First-principles data

We ran rVV10 on a neutral tantalum self-interstitial in TaCl4 (C2/m) (40-atom supercell) and found that its net spin magnetic moment per cell is 1 μ_B and its maximum spin magnetic moment on a single atom is 0.162 μ_B.

When indium replacing mercury (next to 2 Cl) in K2Hg2SO3Cl4 (P21/m) (1 out of 4) is calculated with HSE06, the calculated largest Eg near the Fermi energy is 2.099 eV and the calculated HOMO-LUMO gap is 0.000 eV.

We ran LDA on the (100) facet of InAlAsSb (Pmmn) (thickness t = 22.5 Å) and found that its electron work function is 4.32 eV.

We ran PBEsol on the (100) facet of VCr8 (I4/mmm) (thickness t = 8.5 Å) (remark: doubtful: a missing or small moment may come from starting with too little spin, or none) and found that its N(E) within ~0.2 eV of EF is 1.071 states/eV per atom.

We ran r2SCAN+SOC on the (110) facet of TaMoN (P4/nmm) (thickness t = 8.7 Å) and found that its electron work function is 3.76 eV.

We ran rev-vdW-DF2 on the (110) surface of La5As4Bi (I4/mmm) (12.4 Å film) and found that its electron work function is 3.81 eV.

When a neutral missing mercury atom (site 1 of 3) in pinchite (Hg5O4Cl2) (44-atom supercell) is calculated with HSE06, the calculated largest Eg near the Fermi energy is 1.266 eV, the calculated HOMO-LUMO gap is 0.101 eV, the net spin magnetic moment per cell is 2 μ_B and the maximum spin magnetic moment on a single atom is 0.585 μ_B.

When LiYCu2P2 (P-3m1) is calculated with r2SCAN, the E_form is -0.92 eV/atom.

We ran HSE12 on a neutral La-on-Ga antisite (site 3 of 3) in La2Au3ZnGa4 (P-4m2) (30-atom cell) and found that its N(E) within ~0.4 eV of EF is 0.340 states/eV per atom.

We ran MGGAC on CoPd (P3m1) and found that its N(E) within ~0.4 eV of EF is 0.858 states/eV per atom, its spin polarization ratio near the Fermi energy is -56.61 % and its maximum spin magnetic moment on a single atom is 2.072 μ_B. As measured, CoPd (phase not stated) has an ordered moment of 2 μB (for Co, neutron diffraction).

When cadmium replacing aluminum in D03 Cu3Al (1 out of 8) is calculated with r2SCAN+SOC, the N(E) within ~0.4 eV of EF is 0.262 states/eV per atom.

We ran r2SCAN-L on a neutral tantalum-on-niobium antisite defect (site 1 of 3) in Hf4TaNb3N8 (Pm) (32 atoms per supercell, pure elements as reference) (remark: doubtful: it includes the strain energy of another functional's geometry) and found that its formation energy E_f is 0.17 eV.

When indium replacing tin in Pt7Sn (Fm-3m) (1 out of 4) is calculated with r2SCAN, the N(E) within ~0.4 eV of EF is 0.964 states/eV per atom.

When a neutral Zn-on-Hg antisite (site 2 of 2) in Cd3Hg2Zn3S8 (P3m1) (48-atom cell) is calculated with r2SCAN, the calculated largest Eg near the Fermi energy is 1.030 eV and the calculated HOMO-LUMO gap is 1.030 eV.

We ran r2SCAN on Ti2NbCo3 (Imma) and found that its N(E) within ~0.4 eV of EF is 0.730 states/eV per atom.

When BaPb4TeS4 (Imm2) is calculated with PBEsol (remark: doubtful: the cell and its end members may not have kept one structure), the mixing enthalpy with respect to Immm BaPb4Te5 and Immm BaPb4S5 is 12.37 meV per atom.

We ran r2SCAN on Ag4AlGa3Te8 (P1) (remark: doubtful) and found that its direction-averaged hole mass mh (harmonic mean) is 0.785 m_0.

When gold replacing nickel (site 2 of 2) in Pt2Ni3Cu5 (P-6m2) (11.1% Au-doped) is calculated with r2SCAN, the N(E) within ~0.4 eV of EF is 0.728 states/eV per atom.

When a neutral interstitial oxygen atom in La2AgCu3As4 (P-4m2) (30-atom supercell) is calculated with r2SCAN+D3(BJ)-ATM, the N(E) within ~0.4 eV of EF is 0.193 states/eV per atom.

We ran r2SCAN+rVV10 on a neutral Mn-on-Ni antisite (site 2 of 5) in MnFeNi14 (P4/mmm) (32-atom cell) and found that its N(E) within ~0.4 eV of EF is 0.833 states/eV per atom, its spin polarization ratio near the Fermi energy is -63.63 %, its net spin magnetic moment per cell is 35.65 μ_B and its maximum spin magnetic moment on a single atom is 3.570 μ_B.

We ran HSE06 on Au4InSn2Sb (Pmm2) and found that its N(E) within ~0.4 eV of EF is 0.350 states/eV per atom.

When Ru substituting for Zr in reidite (ZrSiO4) (I41/a) (1 in 4) is calculated with LDA, the net spin magnetic moment per cell is 2 μ_B and the maximum spin magnetic moment on a single atom is 1.425 μ_B.

When a neutral barium-on-gallium antisite defect (site 2 of 5) in Ba2InGa7 (P-4m2) (30-atom supercell) is calculated with AM05, the N(E) within ~0.4 eV of EF is 0.312 states/eV per atom.

When mercury replacing indium (next to 11 Ag and 1 In) in Ag13In3 (Amm2) (1 out of 6) is calculated with PBEsol (remark: doubtful), the N(E) within ~0.4 eV of EF is 0.261 states/eV per atom.